Calculated properties

rev-vdW-DF2 predicts that the reaction Al(CH3)Cl* → AlCl* + CH3* on Mo(110) (remark: this method missed its lab check; a pose with a barely broken bond is lower) has an E<sub>TS</sub> − E<sub>IS</sub>, with the adsorbed reactant as initial state of 0.23 eV.